{"compound": "reaction Rh(cod)(Cp)* → Rh(Cp)* + cod* on Rh(211)", "system": "cod: 1,5-cyclooctadiene", "method": "RPBE//rev-vdW-DF2", "remark": "DFT didn't follow the whole path", "saddle-point energy with respect to the gaseous reactant [eV]": 0.39}
{"compound": "MoOCl4* → MoOCl3* + Cl* on Mo(110) precovered with 7.1 CH3/nm²", "system": "1.12 nm² surface supercell", "method": "optB88-vdW//rev-vdW-DF2", "remark": "the same calculation in rev-vdW-DF2 missed its lab check on clean surfaces' barriers; the barrier may be too high, as the path starts above the reactants' lowest state; the layer rearranges into a higher form than its reference, and a lower one may exist", "saddle-point energy with respect to the gaseous reactant [eV]": -2.11}
{"compound": "NH3* → NH2* + H* on acac-precovered Ru(0001) (1.9 acac/nm²)", "system": "1.59 nm² cell, acac: acetylacetonate", "method": "r²SCAN+rVV10//rev-vdW-DF2", "remark": "the same calculation in rev-vdW-DF2 missed its lab check on clean surfaces' barriers; the barrier may be too high, as the path starts above the reactants' lowest state; any barrier to entering the layer is left out", "saddle-point energy with respect to the gaseous reactant [eV]": 0.11}
{"compound": "the reaction Ir(EtCp)(cod)* → Ir(cyclo[C(CHCH3)CHCHCHCH])(cod)* + H* on Ir(111) precovered with 0.6 (EtCp) per nm²", "system": "1.61 nm² cell, cod: 1,5-cyclooctadiene", "method": "optB88-vdW//rev-vdW-DF2", "remark": "the same calculation in rev-vdW-DF2 missed its lab check on clean surfaces' barriers; any barrier to entering the layer is left out", "saddle-point energy with respect to the gaseous reactant [eV]": -0.53}
{"compound": "reaction Al(CH3CH(CH2)CH3)2(iPr-amd)* → Al(CH3CH(CH2)CH3)(iPr-amd)* + CH3CH(CH2)CH3* on Al-terminated θ-CuAl2(001)", "system": "iPr-amd: N,N'-diisopropylacetamidinate", "method": "RPBE//rev-vdW-DF2", "saddle-point energy with respect to the gaseous reactant [eV]": 1.64}
{"compound": "dissociation of adsorbed SiCl3OC(CH3)(CHC(CH3)(O)) into adsorbed acetylacetonate (acac) and adsorbed SiCl3 on the Ni/Si-terminated (111) surface of NiSi", "system": "acac: acetylacetonate", "method": "r²SCAN+rVV10//rev-vdW-DF2", "remark": "the same calculation in rev-vdW-DF2 missed its lab check; only an estimate, as no saddle converged", "saddle-point energy with respect to the gaseous reactant [eV]": -1.14}
{"compound": "SiCl3I(a) → SiCl3(a) + I(a) on the Si-terminated (110) face of Mo3Si", "method": "r²SCAN+rVV10//rev-vdW-DF2", "remark": "the same calculation in rev-vdW-DF2 missed its lab check; DFT didn't follow the whole path", "saddle-point energy with respect to the gaseous reactant [eV]": -0.55}
{"compound": "reaction HCl* → Cl* + H* on Si-terminated C54-TiSi2(111) precovered with 7.3 Cl per nm²", "system": "1.36 nm² surface supercell", "method": "r²SCAN+rVV10//rev-vdW-DF2", "remark": "the same calculation in rev-vdW-DF2 missed its lab check on clean surfaces' barriers; the layer has a lower arrangement that the search missed; the surface itself rearranges; counts from the reactant's rearranged layer; the top may be too high, as its layer is in a higher form than the reactant's; may include a further rebuilding of the surface", "saddle-point energy with respect to the gaseous reactant [eV]": -0.09, "difference in gas-referenced transition-state energy between the covered and clean surfaces (covered − clean) [eV]": 0.06}
{"compound": "dissociation of adsorbed SiCl3OC(CH3)(CHC(CH3)(O)) into adsorbed SiCl2OC(CH3)(CHC(CH3)(O)) and an adsorbed Cl atom on the Si-terminated (111) surface of CoSi2", "method": "optB88-vdW//rev-vdW-DF2", "remark": "the same calculation in rev-vdW-DF2 missed its lab check", "saddle-point energy with respect to the gaseous reactant [eV]": -0.22}
{"compound": "surface decomposition of SiCl2I2* to SiClI2* + Cl* on the Si termination of tetragonal-phase MoSi2(112)", "method": "r²SCAN+rVV10//rev-vdW-DF2", "remark": "the same calculation in rev-vdW-DF2 missed its lab check; the path may rise further; the barrier may be far too high, as the path may not begin at the reactant's lowest pose; only an estimate, as no saddle converged", "saddle-point energy with respect to the gaseous reactant [eV]": -0.30}
{"compound": "surface reaction W(CH3)6_ads → W(CH3)5_ads + CH3_ads on tetragonal WSi2(112), Si termination", "method": "RPBE//rev-vdW-DF2", "saddle-point energy with respect to the gaseous reactant [eV]": 0.41}
{"compound": "reaction AlCl3* → AlCl2* + Cl* on Al/Ni-terminated NiAl(110) precovered with 7.5 Cl per nm²", "system": "0.94 nm² surface supercell", "method": "RPBE//rev-vdW-DF2", "remark": "the barrier may be too high, as the path starts above the reactants' lowest state; the saddle has no imaginary mode on a rigid slab; any barrier to entering the layer is left out", "saddle-point energy with respect to the gaseous reactant [eV]": 2.13}
{"compound": "the reaction SiI3OC(CH3)(CHC(CH3)(O))* → acac* + SiI3* on Si-terminated MnP-type RhSi(011) (axes b < a < c)", "system": "acac: acetylacetonate", "method": "r²SCAN+rVV10//rev-vdW-DF2", "remark": "the same calculation in rev-vdW-DF2 missed its lab check; only an estimate, as no saddle converged; a reactant or product has no intact minimum; further bonds break past the saddle", "saddle-point energy with respect to the gaseous reactant [eV]": -2.07}
{"compound": "the reaction CoCp2* → Co(Cp)* + (Cp)* on Al/Co-terminated CoAl(110)", "method": "rev-vdW-DF2", "remark": "this method missed its lab check; the saddle has no imaginary mode on a rigid slab; DFT didn't follow the whole path", "saddle-point energy with respect to the gaseous reactant [eV]": -0.47}
{"compound": "reaction H2* → 2 H* on Al/Sc-terminated Al3Sc(111) precovered with 13.8 N per nm²", "system": "1.16 nm² surface supercell", "method": "RPBE//rev-vdW-DF2", "remark": "the surface itself rearranges; counts from the reactant's rearranged layer; the layer is metastable", "saddle-point energy with respect to the gaseous reactant [eV]": 0.99}
{"compound": "reaction Al(CH3CH(CH2)CH3)2(CH3)* → Al(CH3CH(CH2)CH3)2* + CH3* on Al-terminated γ-TiAl(110)", "method": "RPBE//rev-vdW-DF2", "saddle-point energy with respect to the gaseous reactant [eV]": 0.27}